Calculated properties

Q: What does Stillinger-Weber (force field) give for HgZn₅S₄Te₂ (space group R3, #146)?
A: The shear modulus (Hill average) is 32.87 GPa, the Young's modulus (Hill average) is 87.40 GPa, the elastic constant C11 is 141.5 GPa, the elastic constant C12 is 72.41 GPa, the elastic constant C13 is 55.17 GPa and the elastic constant C33 is 125.5 GPa.